Calculated properties

Q: What does optB86b-vdW give for AuBa2O2F (space group R-3m, #166) (remark: doubtful)?
A: The hole mass (harmonic mean over directions) is 3.851 m_e.

Q: What does PET-OMat-S (machine-learned potential) give for Pt2ScYMg (space group I-4m2, #119) (+1.5% equibiaxial strain in (001))?
A: The lowest optical phonon at the zone centre (negative if imaginary) is 54.17 cm⁻¹.

Q: What does r²SCAN give for TiZrN2 (space group Pmmn, #59)?
A: The lattice constant a is 3.125 Å, the lattice constant b is 4.448 Å, the lattice constant c is 6.256 Å, the density is 6.382 g/cm³ and the mean distance to the nearest neighbour is 2.169 Å.

Q: What does HSE12 give for BaMg4Sn2Si (space group P4/mmm) (remark: without LO-TO splitting)?
A: The top optical phonon is 296 cm⁻¹.

Task: estimate the PET-MAD-S 1.6 (machine-learned potential) result for CsCl-type AlRu (-1.5% equibiaxial strain in (110)) (remark: without LO-TO splitting).
Answer: top optical phonon 353 cm⁻¹

Task: estimate the GGA-PBEsol result for Mg4STe3 (space group Cm, #8) (-1% equibiaxial strain in (001)).
Answer: theoretical smallest direct gap 1.853 eV

Task: estimate the optB88-vdW result for Zn4OTe3 (space group P-43m, #215) (-1.5% equibiaxial strain in (001)).
Answer: energy relative to the unstrained cell 2.236 meV/atom and mean in-plane stress, positive in tension -0.897 GPa

Task: estimate the GGA-PBEsol result for InYSe2 (space group R-3m, #166) (remark: doubtful).
Answer: mean electronic relative permittivity 10.11 and long-wavelength refractive index (mean over directions) 3.180